First-principles data

CH7N7O4 in Pc was studied in HSE06+D3, where its calculated band gap equals 3.8 eV.

tetragonal K₂NiH₄ in I4/mmm was studied in PET-OMat-S (machine-learned potential), where its formation energy equals -0.2 eV/atom.